First-principles data

Calculations on Tl3TeS3 [#12] with r²SCAN+rVV10 yield a volume of 30 Å³/atom. With r2SCAN meta-GGA, we obtain for YNiAl6 [#123] a calculated E_gap of 0.0 eV. With r²SCAN+rVV10, we obtain for Ac3ONSe2 [#12] a volume of 26 Å³/atom. With r2SCAN meta-GGA, we obtain for GdWN3 [#11] a C46 of -8.3 GPa. With r²SCAN+rVV10, we obtain for Rb2PbRhCl8 [#2] a ΔE_hull of 92 meV per atom, a crystal binding energy relative to isolated atoms of 3.18 eV/atom, a mass per unit volume of 3.46 g/cm3 and a formation energy E_f calculated with spin–orbit coupling (SOC) of -1.402 eV/atom. Calculations on Ni3IrCu2 [#70] with r2SCAN meta-GGA yield a volume of 12 Å³/atom. With r2SCAN meta-GGA, we obtain for Sc8MnZn2 [#12] a C46 of -1.1 GPa. Calculations on Cs4Pu3Si4O17 [#1] with r²SCAN+U yield an avg. Bader charge (Cs) of 0.89 e, an avg. Bader charge (Pu) of 2.67 e, an avg. Bader charge (Si) of 3.31 e and an avg. Bader charge (O) of -1.46 e.